First-principles data

Task: estimate the PET-OMat-S (machine-learned potential) result for Ag$_2$SnPbTe$_4$ [#42].
Answer: bulk modulus 31 GPa

Q: What does GW (G₀W₀@HSE06) give for CuPN$_2$ [#122]?
A: The theoretical band gap is 3.40 eV.

Task: estimate the r²SCAN result for NbTa$_8$ [#139] (same cell size and shape as NbW$_8$).
Answer: density of states within about 0.2 eV of the Fermi level 1.147 states/eV per atom

Task: estimate the r2SCAN+D3(BJ) result for Nb$_4$Mo$_2$Si$_3$Ge [#38].
Answer: theoretical band gap 0.00 eV

Q: What does PBEsol give for Ti$_3$Nb$_3$Ir$_2$ [#25]?
A: The elastic Debye temperature is 376.8 K.

Q: What does r²SCAN give for V$_2$CuZn [#40]?
A: The density of states within about 0.2 eV of the Fermi level is 0.783 states/eV per atom.

Task: estimate the HSE06 result for W$_2$Ru$_7$Co [#156].
Answer: density of states within about 0.2 eV of the Fermi level 0.609 states/eV per atom, spin polarisation near the Fermi level -1.71 % and largest spin moment on one atom 2.042 μB

Task: estimate the rVV10 result for La$_2$CCl$_2$ [#164].
Answer: hole mass (harmonic mean over directions) 2.075 m_e, shear modulus (Hill average) 18.67 GPa, Young's modulus (Hill average) 47.93 GPa, elastic constant C11 91.92 GPa and elastic constant C12 37.54 GPa

Task: estimate the PET-OMAD-S (machine-learned potential) result for SrInAs [#187] (remark: without LO-TO splitting).
Answer: highest zone-center phonon frequency 165 cm-1

Task: estimate the PET-MAD-S 1.6+D3(BJ) (machine-learned potential) result for W$_2$MoSe$_6$ [#187] (+1.5% biaxial strain in (0001), no Poisson relaxation).
Answer: energy relative to the unstrained cell 5.989 meV/atom and mean in-plane stress, positive in tension 2.919 GPa

Q: What does MACE-MPA-0+D3(BJ) (machine-learned potential) give for Sr$_3$LaRuZnO$_8$ [#38] (under biaxial strain of -0.8% in the (100) plane)?
A: The energy relative to the unstrained cell is 1.117 meV/atom and the mean in-plane stress, positive in tension is -1.631 GPa.

Q: What does r²SCAN give for Sr$_4$GeTeSe$_4$ [#87]?
A: The volume is 30.6 Å³/atom.

Q: What does PET-OMat-S (machine-learned potential) give for TiNi$_6$Ge [#123]?
A: The elastic constant C44 is 115.2 GPa, the Poisson's ratio (Hill average) is 0.297, the longitudinal speed of sound in a polycrystal is 6.034 km/s, the transverse speed of sound in a polycrystal is 3.240 km/s and the elastic Debye temperature is 477.0 K.

Q: What does r2SCAN+D3(BJ) give for La$_2$AsN [#123] (-1.2% uniaxial deformation along [110])?
A: The energy relative to the unstrained cell is 2.028 meV/atom and the uniaxial stress, positive in tension is -2.231 GPa.

Task: estimate the SevenNet-0 (machine-learned potential) result for NiAs-type ScTe [P63/mmc] (+2.25% shear strain between [1-100] and [11-20]).
Answer: energy relative to the unstrained cell 0.590 meV/atom and shear stress 0.333 GPa

Task: estimate the MGGAC result for Ag4Au5Zn [P2/m].
Answer: theoretical band gap 0.00 eV

Task: estimate the r2SCAN+D3(BJ) result for TaTi$_2$Se$_6$ [#12] (under biaxial strain of -1.2% in the (001) plane).
Answer: longest distance from Ti to its first shell of neighbours 2.587 Å and strain normal to the (001) plane 1.223 %

Q: What does MACE-MPA-0 (machine-learned potential) give for LaY$_2$O$_4$ [#63] (under biaxial strain of -0.75% in the (001) plane)?
A: The volume is 15.0 Å³/atom.

Q: What does r²SCAN give for ScTiPbN [#164]?
A: The density is 7.997 g/cm³, the mean distance to the nearest neighbour is 2.393 Å, the lattice constant a is 3.269 Å, the lattice constant c is 14.09 Å and the mean distance from the Pb site to its 12 nearest neighbours is 3.179 Å.

Task: estimate the r²SCAN result for In2GaBAs4 [I-42m].
Answer: elastic Debye temperature 323.9 K

Q: What does HSE12 give for Sc4Mn2Fe2Si3Ge [Pm] (-1.5% biaxial strain in the (010) plane)?
A: The theoretical band gap is 0.00 eV.

Task: estimate the SevenNet-0 (machine-learned potential) result for orthorhombic barium vanadium trisulfide.
Answer: formation energy -1.39 eV/atom

Task: estimate the r²SCAN result for Mg$_2$STe [#26].
Answer: elastic Debye temperature 252.5 K

Q: What does r2SCAN+rVV10 give for Co$_5$Ga$_4$Al [#123] (remark: doubtful: the average over energy may be far from the value at the Fermi level itself, and can even change the other way)?
A: The density of states within about 0.2 eV of the Fermi level is 0.542 states/eV per atom.

Q: What does MACE-MPA-0 (machine-learned potential) give for Cd6SnS3Se4 [Cm] (remark: without LO-TO splitting)?
A: The highest zone-center phonon frequency is 216 cm-1.

Q: What does r²SCAN give for AuAgCu$_6$In$_4$ [#156]?
A: The lattice constant a is 4.445 Å, the lattice constant c is 11.20 Å, the density is 9.923 g/cm³ and the mean distance to the nearest neighbour is 2.641 Å.

Q: What does PBEsol give for Cr7Ru [I4/mmm]?
A: The formation energy is 0.06 eV/atom.

Task: estimate the r²SCAN result for VW$_3$O$_8$ [#44] (remark: doubtful: the cells may differ in a second way, such as a distortion that only some of them made, so their differences needn't come from the stated change).
Answer: energy relative to the Immm order 6.247 meV/atom

Q: What does r²SCAN give for NbPd$_6$Cu [#38] (under biaxial strain of +3% in the (010) plane)?
A: The lattice constant a is 7.973 Å, the lattice constant b is 5.401 Å, the lattice constant c is 17.06 Å, the density is 10.78 g/cm³, the mean distance to the nearest neighbour is 2.700 Å and the shortest distance from Pd to its first shell of neighbours is 2.695 Å.

Q: What does r²SCAN give for AgAlSiS$_4$ [#82]?
A: The mean electron effective mass is 0.36 m_e.

Q: What does r2SCAN+D3(BJ) give for C$_{10}$Br$_8$ [#14]?
A: The formation energy is 0.11 eV/atom.

Q: What does GLLB-SC give for Rb$_2$TeBr$_2$Cl$_2$I$_2$ [#12] (uniaxial ε_[010] = -4.5%, ε$_⊥$ = 0)?
A: The hole mass (harmonic mean over directions) is 1.299 m_e.